V3Re (Pm-3n): calculated and measured properties

### Band gap
| source | value | notes |
|---|---|---|
| PBE | 0.00 eV | calculated |
| measured | 0 eV | A15, a metal, no gap |